First-principles data

Compound  Theory  Separation work [J m-2]  Minimum interfacial distance [Å]  Interfacial dipole energy [eV]
Ba₂TiO₄(010)/4H SiC(0001)A interface  r2SCAN+rVV10  2.20  1.69  -1.74